Calculated properties

Q: What does r²SCAN give for TiRuCoGa [#216] (at 8 GPa)?
A: The unit cell dimension a is 5.855 Å, the theoretical density is 9.187 g/cm³, the ⟨dNN⟩ is 2.535 Å, the shortest center-to-vertex distance in the Ga coordination polyhedron is 2.535 Å, the first-shell Ga bond distance (max.) is 2.535 Å and the volume change is -3.313 %.